{"formula": "InGa₂Te₄", "sg": "I-42m", "xc": "PET-OMAD-S (machine-learned potential)", "remark": "doubtful: it relaxed to a cell whose proportions differ from the given one's by over 8%", "elastic constant C44 [GPa]": 11.09, "Poisson's ratio (Hill average)": 0.357}
{"formula": "Mg2Ag3In", "sg": "P-3m1", "xc": "PET-OMAD-S (machine-learned potential)", "elastic constant C44 [GPa]": 20.62, "Poisson's ratio (Hill average)": 0.360, "longitudinal speed of sound in a polycrystal [km/s]": 3.713, "transverse speed of sound in a polycrystal [km/s]": 1.735, "elastic Debye temperature [K]": 221.7}
{"formula": "Ti3Cu2", "sg": "I4/mmm", "xc": "EAM (force field)", "elastic constant C44 [GPa]": 73.92, "Poisson's ratio (Hill average)": 0.354, "longitudinal speed of sound in a polycrystal [km/s]": 5.122, "transverse speed of sound in a polycrystal [km/s]": 2.433, "elastic Debye temperature [K]": 327.2, "lab value": "Cu0.4Ti0.6 (alloy, amorphous): Debye temperature 306 K (calorimetric, melt-spun ribbon, from low-temperature T^3 term, pulse calorimetry)"}
{"formula": "Pd₄In₃Al", "sg": "P4/mmm", "xc": "SevenNet-0 (machine-learned potential)", "elastic constant C44 [GPa]": 31.44, "Poisson's ratio (Hill average)": 0.431, "longitudinal speed of sound in a polycrystal [km/s]": 4.047, "transverse speed of sound in a polycrystal [km/s]": 1.406, "elastic Debye temperature [K]": 184.4}
{"formula": "RbCdInBr₆", "sg": "P312", "xc": "DFT-r2SCAN", "elastic constant C44 [GPa]": 6.23, "Poisson's ratio (Hill average)": 0.324, "longitudinal speed of sound in a polycrystal [km/s]": 2.357, "transverse speed of sound in a polycrystal [km/s]": 1.203, "elastic Debye temperature [K]": 120.6}
{"formula": "hexagonal lanthanum sesquioxide", "xc": "DFT-HSE06", "elastic constant C44 [GPa]": 62.75, "Poisson's ratio (Hill average)": 0.348, "longitudinal speed of sound in a polycrystal [km/s]": 5.187, "transverse speed of sound in a polycrystal [km/s]": 2.503, "elastic Debye temperature [K]": 330.1, "lab value": "Debye temperature 433 K"}
{"formula": "V₃PO₇", "sg": "R3m", "xc": "SevenNet-l3i5 (machine-learned potential)", "elastic constant C44 [GPa]": 48.53, "Poisson's ratio (Hill average)": 0.395, "longitudinal speed of sound in a polycrystal [km/s]": 6.889, "transverse speed of sound in a polycrystal [km/s]": 2.873, "elastic Debye temperature [K]": 418.0}
{"formula": "WPt₈", "sg": "I4/mmm", "xc": "PET-OMAD-S (machine-learned potential)", "elastic constant C44 [GPa]": 111.8, "Poisson's ratio (Hill average)": 0.354, "longitudinal speed of sound in a polycrystal [km/s]": 4.248, "transverse speed of sound in a polycrystal [km/s]": 2.020, "elastic Debye temperature [K]": 274.4}
{"formula": "Y₂Ga₃Al₃", "sg": "R-3m", "xc": "MACE-MPA-0 (machine-learned potential)", "elastic constant C44 [GPa]": 46.92, "Poisson's ratio (Hill average)": 0.259, "longitudinal speed of sound in a polycrystal [km/s]": 4.933, "transverse speed of sound in a polycrystal [km/s]": 2.815, "elastic Debye temperature [K]": 346.0}
{"formula": "Hf₂Ta₂NbC₅", "sg": "I4/mmm", "xc": "SevenNet-l3i5 (machine-learned potential)", "elastic constant C44 [GPa]": 135.6, "Poisson's ratio (Hill average)": 0.253, "longitudinal speed of sound in a polycrystal [km/s]": 6.371, "transverse speed of sound in a polycrystal [km/s]": 3.664, "elastic Debye temperature [K]": 532.2}
{"formula": "CaMg₅La₄", "sg": "P4/mmm", "xc": "SevenNet-l3i5 (machine-learned potential)", "elastic constant C44 [GPa]": 18.74, "Poisson's ratio (Hill average)": 0.380}
{"formula": "LaScZnIn", "sg": "P4₂/mmc", "xc": "PET-OMat-S (machine-learned potential)", "elastic constant C44 [GPa]": 32.96, "highest zone-centre vibration of the computed cell [cm⁻¹]": 172.5, "Poisson's ratio (Hill average)": 0.348, "longitudinal speed of sound in a polycrystal [km/s]": 3.541, "transverse speed of sound in a polycrystal [km/s]": 1.710, "elastic Debye temperature [K]": 194.4}
{"formula": "Mg₇In₂", "sg": "P-31m", "xc": "MACE-MPA-0 (machine-learned potential)", "elastic constant C44 [GPa]": 12.70, "Poisson's ratio (Hill average)": 0.346, "longitudinal speed of sound in a polycrystal [km/s]": 4.114, "transverse speed of sound in a polycrystal [km/s]": 1.996, "elastic Debye temperature [K]": 233.4}
{"formula": "IrCu₃Al₆", "sg": "P3m1", "xc": "PET-OMAD-S (machine-learned potential)", "elastic constant C44 [GPa]": 58.92, "Poisson's ratio (Hill average)": 0.266, "longitudinal speed of sound in a polycrystal [km/s]": 5.768, "transverse speed of sound in a polycrystal [km/s]": 3.256, "elastic Debye temperature [K]": 438.8}
{"formula": "Hg₅SeTe₄", "sg": "I-4", "xc": "PET-OMAD-S (machine-learned potential)", "elastic constant C44 [GPa]": 18.37, "Poisson's ratio (Hill average)": 0.371, "longitudinal speed of sound in a polycrystal [km/s]": 2.682, "transverse speed of sound in a polycrystal [km/s]": 1.214, "elastic Debye temperature [K]": 126.5}
{"formula": "Mg₂RuSn", "sg": "P6₃/mmc", "xc": "MACE-MPA-0 (machine-learned potential)", "elastic constant C44 [GPa]": 33.24, "Poisson's ratio (Hill average)": 0.324, "longitudinal speed of sound in a polycrystal [km/s]": 4.548, "transverse speed of sound in a polycrystal [km/s]": 2.320, "elastic Debye temperature [K]": 286.2}